* titanium lithium antimonide (Ti2LiSb3) (P-4m2, #115): PBEsol+DMFT largest screened d-shell local moment in the paramagnetic phase 0.318 μ_B, maximum instantaneous local moment of a d shell 1.666 μ_B, quasi-particle mass in units of the bare band mass 1.281
* zirconium ruthenium aluminum carbide (Zr4RuAlC2) (P-6m2, #187): r²SCAN volume per atom 16.5 A^3/atom
* silver gold zinc chloride (AgAuZnCl4) (I-4, #82): r2SCAN+D4 volume per atom 24.4 A^3/atom
* scandium gallium aluminum nitride (ScGa2Al2N5) (R3m, #160), +0.5% biaxial strain in the (0001) plane: PBEsol ΔE vs. the undeformed cell 0.715 meV atom⁻¹, mean in-plane stress σ_∥ (positive = tensile) 1.966 GPa
* LiNbOsSn (F-43m): r²SCAN volume per atom 15.8 A^3/atom
* As2GaIn5P4 (P3m1, #156): r²SCAN formation energy -0.37 eV atom⁻¹
* CdSe4TeZn4 (Cm, #8): HSE06 calculated band-gap energy 1.80 eV
* tungsten iron cobalt silicide (WFeCoSi) (F-43m, #216), on the lattice of NbFeCoSi: PBEsol+SOC calculated band-gap energy 0.00 eV